DFT results

MgScNi4 [F-43m], neutral Sc-on-Mg antisite, 24-atom cell by r2SCAN meta-GGA → average nearest-neighbor outward relaxation at the defect site 0.009 angstrom, max. displacement of host atoms 0.054 angstrom
ordered Mg0.5Zn0.5S0.75Te0.25 [Cm] by HSE06 hybrid DFT → cell parameter a 13.40 angstrom, b-axis lattice constant 4.034 angstrom, cell parameter along the c axis 7.068 angstrom, calculated density 3.561 g/cc, average nearest-neighbor distance 2.423 angstrom, angle β between the conventional lattice vectors a and c 100.3 degrees